## Sc₄FeZn₃(1 1 0) surface in P4/mmm, 9.1 Å thick film
r2SCAN results
remark: doubtful
surface formation energy: 1.3 J/m2

## ScGaAl(0 1 0) surface in Pnma, 8.1 Å thick film
BEEF-vdW results
remark: doubtful: it includes the strain energy of another functional's geometry
surface formation energy: 1.4 J/m2